We ran transition-state theory on optB88-vdW//r2SCAN+rVV10 on the reaction [C4H10O3Si]H* + Ru(EtCp)2 → [C4H10O3Si]Ru(EtCp)* + EtCpH (Ru(EtCp)2 = bis(ethylcyclopentadienyl)ruthenium) at a full inhibitor layer of butyltrihydroxysilane (bound by Si(nBu)(OH)3 → SiC4H11O3* + H*; 2.8 per nm²), less one molecule per cell, on methylated amorphous SiO2 (a model of SiOCH), with 2.8 Si-CH3 and 1.4 OH per nm² (1.45 nm² cell, gas at 10 Pa) (remark: not checked against measurements; an unconfirmed saddle; one patch of a glass that a learned potential made; the separated products may be too high; the slab may have a lower form; with estimated vibrations) and found that its log10 of the net turnover frequency in s⁻¹ at 150 °C, neglecting competing reactions is -12.6, its log10 of the net turnover frequency in s⁻¹ at 250 °C, neglecting competing reactions is -9.3 and its log10 of the net turnover frequency in s⁻¹ at 350 °C, neglecting competing reactions is -7.1.

When the reaction [C11H19O2]* + Mo(CO)6 → [C11H19O2]Mo(CO)5* + CO at a full inhibitor layer of 2,2,6,6-tetramethyl-3,5-heptanedione (enol) (bound by Hthd + OH* → C11H19O2* + H2O; 1.8 per nm²), less one molecule per cell, on a-Al2O3 slab with 7.2 surface OH per nm² (1.11 nm² surface unit cell, gas-phase pressure of 10 Pa) is calculated with transition-state theory on optB88-vdW//r2SCAN+rVV10 (remark: not checked against measurements; one patch of a glass that a learned potential made; the slab has a lower form; with estimated vibrations), the log10 of the net turnover frequency in s⁻¹ at 150 °C, neglecting competing reactions is -12.7, the log10 of the net turnover frequency in s⁻¹ at 250 °C, neglecting competing reactions is -10.4 and the log10 of the net turnover frequency in s⁻¹ at 350 °C, neglecting competing reactions is -8.9.

When the reaction RuCpEt(CO)2 → Ru(C5H5)Et(CO)* + CO* (RuCpEt(CO)2 = dicarbonyl(cyclopentadienyl)(ethyl)ruthenium) at a full inhibitor layer of acetylacetone (enol) (bound by Hacac → C5H7O2* + ½ H2; 2.5 per nm²) on pristine Ru(0001) (1.57 nm² surface unit cell, gas-phase pressure of 10 Pa) is calculated with transition-state theory on optB88-vdW//r2SCAN+rVV10 (remark: not checked against measurements; from a constrained structure, not a true saddle; the inhibitors move aside, over an unknown barrier; the product can fall back, so it assumes a further step that takes 1 s; with estimated vibrations), the log10 of the net turnover frequency in s⁻¹ at 150 °C, neglecting competing reactions is -11.2, the log10 of the net turnover frequency in s⁻¹ at 250 °C, neglecting competing reactions is -11.9 and the log10 of the net turnover frequency in s⁻¹ at 350 °C, neglecting competing reactions is -12.3.

When the reaction N-H* + SiMe3(NMe2) → N-SiMe3* + HNMe2 (SiMe3(NMe2) = (dimethylamino)trimethylsilane) on amorphous Si3N4 with 4.3 F and 4.3 NH per nm² (1.16 nm² cell, gas at 10 Pa) is calculated with transition-state theory on ωB97M-V//r2SCAN+rVV10 (remark: r2SCAN+rVV10 missed its lab check on sticking probabilities; its edge-sharing tetrahedra may be unusually reactive; one patch of a glass that a learned potential made; the slab has a lower form), the log10 of the net turnover frequency in s⁻¹ at 150 °C, neglecting competing reactions is -7.6, the log10 of the net turnover frequency in s⁻¹ at 250 °C, neglecting competing reactions is -6.6, the log10 of the net turnover frequency in s⁻¹ at 350 °C, neglecting competing reactions is -5.9 and the log10 of the net turnover frequency in s⁻¹ at 450 °C, neglecting competing reactions is -5.3.